First-principles data

## near-interface N_Si–H complex in SiO2/Si(001) model 2, at a depth of 0.8 Å in amorphous SiO2 from interface 1
HSE06 results
remark: one site in one model; includes a wider rearrangement of the stack; not checked against measurements
H binding energy at fixed charge state q = -1 (free-atom reference, positive = bound): 1.22 eV

## Sn on Ga's site with added H near the interface of amorphous Al2O3 on β-Ga2O3(-201), 2.3 Å into β-Ga2O3 from interface 1
r2SCAN results
remark: one site in one model; its depth differs with its charge; not checked against measurements
binding energy (positive if bound) relative to a free H atom (Fermi level at the VBM of β-Ga2O3): 4.16 eV
binding energy (positive if bound) relative to a free H atom (Fermi level at mid-gap of β-Ga2O3): 2.65 eV
binding energy (positive if bound) relative to a free H atom (Fermi level at the CBM of β-Ga2O3): 1.14 eV

## O on N's site with added H near the interface of pseudomorphic Al0.25Ga0.75N on GaN(0001), 3.4 Å into the Al0.25Ga0.75N from interface 1, the Ga face, (0001), of GaN against Al0.25Ga0.75N
r2SCAN results
remark: one site in one model; not checked against measurements
H binding energy at fixed charge state q = +1 (free-atom reference, positive = bound): -0.50 eV
H binding energy Eb (free-atom reference, positive if bound, EF at the GaN CBM): 0.90 eV

## a regular Ge-Ge bond with added H near the interface of GeO2 on Ge(001) (model 2), 0.0 Å into the Ge from interface 1
r2SCAN results
remark: one site in one model; not checked against measurements
H binding energy at fixed charge state q = 0 (free-atom reference, positive = bound): 1.10 eV

## •N≡Ga3 dangling bond with an added H, near the interface of HfO2 on GaN(0001), 1.3 Å deep in GaN, interface 2, N-face (000-1) GaN/HfO2
r2SCAN results
remark: one site in one model; the defect moves or rebonds away from this site; a lower structure may be missing; not checked against measurements
binding energy with respect to free atomic hydrogen (positive if favorable) for a Fermi level at the GaN valence band edge: 3.81 eV

## N on O's site with added H near the interface of amorphous SiO2 on amorphous InGaZnO4, 6.5 Å into the amorphous InGaZnO4 from interface 1
HSE06 results
remark: one site in one model; the passivant doesn't stay bonded at the defect; includes a wider rearrangement of the stack; an unsure charge correction; not checked against measurements
H binding energy at fixed charge state q = +2 (free-atom reference, positive = bound): 3.04 eV

## H-decorated O vacancy near the interface of amorphous Hf0.5Zr0.5O2 on amorphous SiO2, at a depth of 0.3 Å in amorphous Hf0.5Zr0.5O2 from interface 1
r2SCAN results
remark: one site in one model; not checked against measurements
H binding energy at fixed charge state q = +1 (free-atom reference, positive = bound): 4.08 eV
H binding energy at fixed charge state q = 0 (free-atom reference, positive = bound): 2.05 eV

## C on Si's site with added H near the interface of pseudomorphic Si0.75Ge0.25 on Si(001), at a depth of 3.4 Å in the Si from interface 1
r2SCAN results
remark: one site in one model; not checked against measurements
H binding energy at fixed charge state q = 0 (free-atom reference, positive = bound): 1.76 eV
binding energy with respect to free atomic hydrogen (positive if favorable) for a Fermi level at the Si0.75Ge0.25 valence band edge: 1.76 eV
energy gain on capture of a neutral H atom from vacuum (Fermi level at the centre of the Si0.75Ge0.25 gap, positive if exothermic): 1.76 eV
H binding energy Eb (free-atom reference, positive if bound, EF at the Si0.75Ge0.25 CBM): 1.80 eV

## carbon substituting for oxygen together with added hydrogen near the amorphous Al2O3/amorphous InGaZn4O7 interface, at a depth of 6.6 Å in amorphous InGaZn4O7 from interface 1
HISS results
remark: one site in one model; includes a wider rearrangement of the stack; an unsure charge correction; not checked against measurements
H binding energy at fixed charge state q = +4 (free-atom reference, positive = bound): 1.77 eV

## Sn on Ga's site with added H near the interface of amorphous SiO2 on β-Ga2O3(-201), 2.6 Å into β-Ga2O3 from interface 1
HSE06 results
remark: one site in one model; not checked against measurements
binding energy (positive if bound) relative to a free H atom (Fermi level at the VBM of β-Ga2O3): 5.06 eV
binding energy (positive if bound) relative to a free H atom (Fermi level at mid-gap of β-Ga2O3): 2.96 eV

## carbon substituting for oxygen together with added hydrogen near the amorphous HfO2/amorphous In3GaZn2O8 interface, at a depth of 2.5 Å in amorphous In3GaZn2O8 from interface 1
HSE06 results
remark: one site in one model; not checked against measurements
H binding energy at fixed charge state q = -1 (free-atom reference, positive = bound): 4.18 eV

## H-decorated O vacancy near the interface of amorphous Al2O3 on amorphous InGa3Zn2O8, at a depth of 5.2 Å in amorphous Al2O3 from interface 1
r2SCAN results
remark: one site in one model; a lower structure may be missing; the passivant doesn't stay bonded at the defect; its depth differs with its charge; not checked against measurements
H binding energy at fixed charge state q = +2 (free-atom reference, positive = bound): 1.48 eV

## Fe on Ga's site with added H near the interface of Si3N4 on the polar faces of GaN, 3.2 Å into the GaN from interface 1, the Ga face, (0001), of GaN against Si3N4
r2SCAN results
remark: one site in one model; not checked against measurements
binding energy with respect to free atomic hydrogen (positive if favorable) for a Fermi level at the GaN valence band edge: 3.13 eV

## H-decorated O vacancy near the interface of amorphous HfO2 on amorphous SiO2, at a depth of 1.5 Å in amorphous SiO2 from interface 1
HISS results
remark: one site in one model; not checked against measurements
H binding energy at fixed charge state q = +1 (free-atom reference, positive = bound): 4.12 eV
H binding energy at fixed charge state q = 0 (free-atom reference, positive = bound): 2.25 eV
detachment energy of hydrogen as a free atom when the Fermi level lies at midgap of amorphous HfO2: 2.83 eV

## complex of added H and an O dangling bond (two Hf nearest neighbors) in the vicinity of the a-HfO2/single-layer WS2 interface, at a depth of 1.2 Å in amorphous HfO2 from interface 1
HSE06+D3(BJ) results
remark: one site in one model; a lower structure may be missing; not checked against measurements
H binding energy at fixed charge state q = 0 (free-atom reference, positive = bound): 5.28 eV
binding energy relative to a free H atom, positive if bound, Fermi level at the valence-band top of 1L WS2: 4.89 eV
Eb (>0 bound, free H atom reference) at midgap EF in ML WS2: 3.86 eV
ΔEb (positive if bound) vs. a free H atom, EF = Ec of monolayer WS2: 2.83 eV